Simulation summary

Ag(N2) + Cl⁻ channel of DEA to gaseous AgCl(N2) by r2SCAN-D4//ωB97X-D3(BJ) (remark: not checked against measurements; a ligand is only loosely held, with no true bond) => thermochemical threshold energy at 0 K 0.28 eV
gas-phase dissociative ionization e⁻ + SeEtCl → SeEt + Cl⁺ + 2 e⁻ by r2SCAN-D4//ωB97X-D3(BJ) (remark: not checked against measurements) => thermochemical threshold energy at 0 K 15.73 eV
the gas-phase dissociative ionization e⁻ + AlMe(OH2) → Al(OH2) + CH3⁺ + 2 e⁻ by CCSD(T)//ωB97X-D3(BJ) (remark: not checked against measurements; a structure keeps a stray imaginary mode) => thermochemical threshold energy at 0 K 12.81 eV
gas-phase dissociative ionization e⁻ + SiCl3(OMe) → SiCl3 + OCH3⁺ (rearranged) + 2 e⁻ by B2GP-PLYP-D3(BJ)//ωB97X-D3(BJ) (remark: not checked against measurements) => thermochemical threshold energy at 0 K 12.19 eV
RhBr⁺ + Br + 2e⁻ channel in electron ionization of gaseous RhBr2 by PBE0-D3(BJ)//ωB97X-D3(BJ) (remark: not checked against measurements; includes a large, rough spin-orbit shift) => thermochemical threshold energy at 0 K 11.32 eV
the gas-phase dissociative ionization e⁻ + MoI2 → MoI⁺ + I + 2 e⁻ by CCSD(T)//ωB97X-D3(BJ) (remark: not checked against measurements; includes a large, rough spin-orbit shift) => thermochemical threshold energy at 0 K 10.32 eV
the gas-phase dissociative electron attachment e⁻ + AlHI → AlH + I⁻ by B2GP-PLYP-D3(BJ)//ωB97X-D3(BJ) (remark: not checked against measurements) => thermochemical threshold energy at 0 K -0.66 eV
gas-phase dissociative electron attachment e⁻ + AlH(OtBu) → Al(OtBu) + H⁻ by r2SCAN-D4//ωB97X-D3(BJ) (remark: not checked against measurements) => thermochemical threshold energy at 0 K 0.98 eV